Computed values

We ran r²SCAN+rVV10 with HSE06 band edges on the indium monoselenide/PtTeS vdW heterojunction and found that its conduction-band edge of the top layer above that of the bottom layer is 1.078 eV. When Ag3Ta on amorphous HfO2 is calculated with r2SCAN meta-GGA (remark: a learned potential made the glass; this method failed a lab check: effective work function on HfO₂), the effective metal work function is 3.894 eV. When orthorhombic scandium(III) telluride (001) on top of monoclinic barium bismuthate (10$\bar{1}$) is calculated with r²SCAN+rVV10 with HSE06 band edges, the valence-band edge of the film above that of the substrate is 0.79 eV and the conduction-band edge of the film above that of the substrate is 0.53 eV. When the tellurium dioxide/phosphorene vdW heterojunction is calculated with r²SCAN+rVV10 with HSE06 band edges, the conduction-band edge of the top layer above that of the bottom layer is 0.873 eV. We ran r2SCAN meta-GGA on amorphous SiO2/largely crystalline HfO2 with an oxide layer of 75% La and 25% Tc (remark: a learned potential made the glass) and found that its ΔV$_{th}$ is -0.511 V, its added thickness is 3.617 angstrom and its excess energy per cation over the crystalline oxide is -0.428 eV. We ran r²SCAN+rVV10 on tetragonal Nb$_{4}$N$_{5}$ (001) on cubic carbon (100) and found that its shortest nearest-neighbor distance across the interface is 1.48 angstrom and its dipole-induced potential shift at the interface is -2.41 eV. We ran r²SCAN with HSE06 band edges on TaB on 3C-SiC(110) (remark: this method failed its lab check) and found that its electron barrier height is 0.36 eV and its hole barrier height is 1.86 eV. We ran r²SCAN+rVV10 with HSE06 band edges on rhodium (001) on top of zinc tungstate (010) and found that its electron barrier height is 0.89 eV. When tetragonal titanium aluminide (001) on tetragonal Cu$_{2}$HgSiTe$_{4}$ (001) is calculated with r²SCAN+rVV10 (remark: this method failed a lab check: work of separation), the ideal work of separation (W$_{sep}$) is 2.92 J m⁻². When P6/mmm YSi2(11-20) on Fm-3m RaF2(111) is calculated with r²SCAN+rVV10 (remark: this method failed a lab check: work of separation), the ideal work of separation (W$_{sep}$) is 0.61 J m⁻². We ran r²SCAN+rVV10 on tantalum nitride (10$\bar{1}$0) [P$\bar{6}$m2] on orthorhombic LiC (101) (remark: this method failed a lab check: work of separation) and found that its ideal work of separation (W$_{sep}$) is 0.37 J m⁻². When orthorhombic dicobalt silicide (101) on rhombohedral GST124 (0001) is calculated with r²SCAN+rVV10, the shortest nearest-neighbor distance across the interface is 2.41 angstrom and the dipole-induced potential shift at the interface is 0.44 eV.